Calculated properties

| Crystal | System | Theory | Remark | Electron-impact total ionization cross section (TICS) at 50 eV [Å²] | Electron-impact total ionization cross section (TICS) at 70 eV [Å²] | Electron-impact total ionization cross section (TICS) at 100 eV [Å²] | Electron-impact total ionization cross section (TICS) at 200 eV [Å²] | Electron-impact total ionization cross section (TICS) at 500 eV [Å²] | Electron-impact total ionization cross section (TICS) at 1000 eV [Å²] |
|---|---|---|---|---|---|---|---|---|---|
| gaseous Cu(NMe2) | name: (dimethylamido)copper | binary-encounter-Bethe (BEB) theory on G0W0 levels//ωB97X-D3(BJ) | not checked against measurements | 12.4 | 13.3 | 13.2 | 11.3 | 7.21 | 4.58 |
| gaseous V(vinyl)4 | name: tetravinylvanadium | binary-encounter-Bethe (BEB) theory on Hartree-Fock orbitals with an ωB97M-V threshold | not checked against measurements | 22.1 | 23.2 | 22.6 | 17.9 | 10.6 | 6.41 |
| gaseous Sb(SiMe3)3 | name: tris(trimethylsilyl)antimony | binary-encounter-Bethe (BEB) theory on G0W0 levels//ωB97X-D3(BJ) | not checked against measurements | 45.5 | 46.3 | 43.6 | 33.0 | 18.6 | 11.1 |
| gaseous LuI | name: lutetium monoiodide | binary-encounter-Bethe (BEB) theory on G0W0 levels//ωB97X-D3(BJ) | not checked against measurements | 11.4 | 11.1 | 10.3 | 7.85 | 4.82 | 3.13 |
| gaseous MoCp2(OMe) | name: bis(cyclopentadienyl)(methoxo)molybdenum | binary-encounter-Bethe (BEB) theory on G0W0 levels//ωB97X-D3(BJ) | not checked against measurements | 35.4 | 37.0 | 35.7 | 28.1 | 16.4 | 9.93 |
| gaseous Te(NEt2)(OH) | name: (diethylamido)(hydroxo)tellurium | binary-encounter-Bethe (BEB) theory on G0W0 levels//ωB97X-D3(BJ) | not checked against measurements | 20.7 | 21.7 | 20.9 | 16.3 | 9.49 | 5.73 |
| gaseous ZrOI | name: iodooxozirconium | binary-encounter-Bethe (BEB) theory on G0W0 levels//ωB97X-D3(BJ) | not checked against measurements | 12.8 | 12.8 | 12.0 | 9.13 | 5.22 | 3.13 |
| gaseous CrCp(OH) | name: (cyclopentadienyl)(hydroxo)chromium | binary-encounter-Bethe (BEB) theory on Hartree-Fock orbitals with an ωB97M-V threshold | not checked against measurements | 14.4 | 15.5 | 15.4 | 12.6 | 7.68 | 4.73 |
| gaseous NbO(OMe)2 | name: dimethoxooxoniobium | binary-encounter-Bethe (BEB) theory on G0W0 levels//ωB97X-D3(BJ) | not checked against measurements | 14.9 | 16.1 | 16.1 | 13.2 | 8.02 | 4.92 |
| gaseous In(MeCp)Me | name: methyl(methylcyclopentadienyl)indium | binary-encounter-Bethe (BEB) theory on G0W0 levels//ωB97X-D3(BJ) | not checked against measurements | 22.9 | 23.8 | 22.9 | 18.1 | 10.6 | 6.48 |
| gaseous Mo(NtBu) | name: (tert-butylimido)molybdenum | binary-encounter-Bethe (BEB) theory on G0W0 levels//ωB97X-D3(BJ) | not checked against measurements; a ground state's spin is unsure | 20.6 | 21.1 | 20.2 | 15.7 | 9.07 | 5.47 |
| gaseous Ru(CO)3(CNMe) | name: tricarbonyl(methyl isocyanide)ruthenium | binary-encounter-Bethe (BEB) theory on G0W0 levels//ωB97X-D3(BJ) | not checked against measurements | 21.2 | 22.8 | 22.7 | 18.8 | 11.4 | 7.00 |
| gaseous Rh(EtCp)(CO)2 | name: dicarbonyl(ethylcyclopentadienyl)rhodium | binary-encounter-Bethe (BEB) theory on G0W0 levels//ωB97X-D3(BJ) | not checked against measurements | 28.0 | 29.8 | 29.4 | 23.8 | 14.2 | 8.69 |